the reaction O2* → 2 O* on Ru(10-15) precovered with 1.2 dmbd per nm², 1.69 nm² cell, dmbd: 2,3-dimethylbutadiene / harmonic transition-state theory on rev-vdW-DF2 (remark: this method missed its lab check on clean surfaces' barriers) / log10 of the reverse reaction rate per site in s⁻¹ at unit coverages and 300 °C: -18.8
reaction Mo(PhEt)2* → Mo(PhEt)* + PhEt* on Mo(110), PhEt: ethylbenzene / harmonic transition-state theory on optB88-vdW//rev-vdW-DF2 (remark: the same calculation in rev-vdW-DF2 missed its lab check on barriers; an adsorbate's ring lies on the surface, and has nearly left its metal; the path may rise further; only an estimate, as no saddle converged) / log10 of the reverse reaction rate per site in s⁻¹ at unit coverages and 300 °C: -25.6
dissociative step H2* → 2 H* on the Rh(211) slab precovered to 2.2 hfac nm⁻², 1.78 nm² cell, hfac: hexafluoroacetylacetonate / harmonic transition-state theory on RPBE//rev-vdW-DF2 (remark: the layer rearranges into a lower form than its reference; the search may have missed a lower arrangement of the layer) / log10 of the reverse reaction rate per site in s⁻¹ at unit coverages and 300 °C: 7.0
reaction IrCp(CO)2* + H* → Ir(CO)2* + CpH* on Ir(100) / harmonic transition-state theory on optB88-vdW//rev-vdW-DF2 (remark: the same calculation in rev-vdW-DF2 missed its lab check on barriers; the path may rise further; only an estimate, as no saddle converged) / log10 of the reverse reaction rate per site in s⁻¹ at unit coverages and 300 °C: 2.5